* Pd$_{8}$CuCo [Cmmm, No. 65], at a pressure of 6 GPa: DFT (PBEsol) (remark: without LO-TO splitting) maximum zone-center phonon frequency (no LO-TO splitting) 254 cm-1
* Ca3S2Te [P-3m1], -0.75% biaxial strain in the (0001) plane: PET-OMat-S (machine-learned potential) E$_{strain}$ 0.860 meV/atom, avg. in-plane stress (+ = tension) -0.708 GPa
* IrMo [P4/mmm, No. 123]: DFT (PBEsol) elastic stiffness constant C$_{13}$ 239.8 GPa, elastic stiffness constant C$_{33}$ 565.1 GPa, elastic stiffness constant C$_{44}$ 243.5 GPa, ν$_{VRH}$ 0.261, longitudinal wave velocity of the polycrystalline aggregate 6.055 km/s, transverse sound velocity v$_{t}$ of the polycrystalline aggregate 3.443 km/s
* In7SnPb [P312]: DFT (PBEsol) bulk modulus 47 GPa
* double perovskite NbScBa$_{2}$O$_{6}$: DFT (PBEsol) calculated smallest direct gap 2.758 eV
* GaS [R-3m, No. 166], shear strain of +1.5% between the [11-20] and [0001] directions: DFT-LDA lowest ω$_{opt}$(Γ) (< 0 if imaginary) 72.38 cm-1
* TiZrHfTe$_{6}$ [P312, No. 149]: rVV10 (remark: without LO-TO splitting) maximum zone-center phonon frequency (no LO-TO splitting) 213 cm-1
* AlGaPBi [Cc, No. 9]: PET-MAD-S 1.6 (machine-learned potential) Hill shear modulus 34.09 GPa, Young's modulus (Voigt–Reuss–Hill average) 85.61 GPa, highest Gamma-point phonon wavenumber of the calculated cell 407.6 cm-1, E$_{mix}$ (ref. Al$_{2}$PBi and Ga$_{2}$PBi, both I-42d) 1.852 meV/atom, ν$_{VRH}$ 0.256, longitudinal wave velocity of the polycrystalline aggregate 4.354 km/s